DFT results

a CuAlS2 (101) (I-42d)/Zr3GeO8 (103) (I-42m) junction was studied in r2SCAN+rVV10, where its work of separation equals 1.27 J/m², its shortest distance across equals 1.74 Å and its interface dipole equals 0.0631 eV.
an InSb (111)A (F-43m)/RhF3 (0001) (R-3c) junction was studied in r2SCAN+rVV10, where its work of separation equals 2.74 J/m², its shortest distance across equals 2.08 Å and its interface dipole equals -2.96 eV.
Cr(110) on PbWO4(101) (scheelite structure) was studied in r2SCAN+rVV10 (remark: this method failed a lab check: a work of adhesion's change between two substrates), where its work of separation equals 1.25 J/m², its work of adhesion (at most twice the metal's surface energy) equals 1.25 J/m² and its contact angle equals 127 degrees.
Ta (110) on top of Y2O3 (110) was studied in r2SCAN+rVV10 (remark: this method failed a lab check: a work of adhesion's change between two substrates), where its work of separation equals 1.80 J/m², its work of adhesion (at most twice the metal's surface energy) equals 1.80 J/m² and its contact angle equals 112 degrees.
Pb (001) on top of SnO2-terminated BaSnO3 (001) was studied in r2SCAN+rVV10 (remark: this method failed a lab check: a work of adhesion's change between two substrates), where its work of separation equals 0.960 J/m², its work of adhesion (at most twice the metal's surface energy) equals 0.933 J/m² and its contact angle equals 0 degrees.
Within r2SCAN+rVV10, Fm-3m NbC(100) on Fm-3m Cu(111), fit 2 is found to have a work of separation of 2.29 J/m², a shortest distance across of 2.04 Å and a contact potential of -1.31 eV.
a CaO (100) (Fm-3m)/CaMg2Sb2 (0001) (P-3m1) junction was studied in r2SCAN+rVV10, where its work of separation equals 0.780 J/m², its shortest distance across equals 2.03 Å and its interface dipole equals -1.57 eV.
Within r2SCAN+rVV10, a SrCaSi (001) (Pnma)/InP (111)B (F-43m) junction is found to have a work of separation of 1.67 J/m², a shortest distance across of 2.30 Å and an interface dipole of -2.84 eV.
Within r2SCAN+rVV10, P-4m2 InGaP2(100) [zincblende (110)] on Amm2 BaTiO3(100), fit 4 is found to have a work of separation of 0.711 J/m², a shortest distance across of 2.20 Å and an interface dipole of 0.634 eV.
Within r2SCAN+rVV10, a SrIn2O4 (100) (Pnma)/GaSe (0001) (P6_3/mmc) junction is found to have a work of separation of 0.303 J/m², a shortest distance across of 3.14 Å and an interface dipole of -0.0241 eV.
a FeRh (110) (Pm-3m)/CuTe (001) (Pmmn) junction was studied in r2SCAN+rVV10, where its work of separation equals 1.42 J/m², its shortest distance across equals 2.66 Å and its contact potential equals 0.285 eV.
a PtSn (10-11) (P6_3/mmc)/RuP2 (101) (Pnnm) junction was studied in r2SCAN+rVV10 (remark: this method failed a lab check: work of separation), where its work of separation equals 2.65 J/m².
a CdTe (111)B (F-43m)/HfO2 (111) (Fm-3m) junction was studied in r2SCAN+rVV10, where its work of separation equals 0.453 J/m², its shortest distance across equals 2.15 Å and its interface dipole equals -0.150 eV.
Within r2SCAN+rVV10, a Nb (110) (Im-3m)/SrZn2As2 (10-11) (P-3m1) junction, fit 3 (remark: this method failed a lab check: work of separation) is found to have a work of separation of 1.75 J/m².
Within r2SCAN+rVV10, a LiGa (110) (Fd-3m)/Sr2GeSe4 (100) (Ama2) junction (remark: this method failed a lab check: work of separation) is found to have a work of separation of 0.873 J/m².
P6/mmm BaAg5(0001) on P6/mmm SrPd5(11-21) was studied in r2SCAN+rVV10, where its work of separation equals 2.41 J/m², its shortest distance across equals 2.64 Å and its contact potential equals 0.200 eV.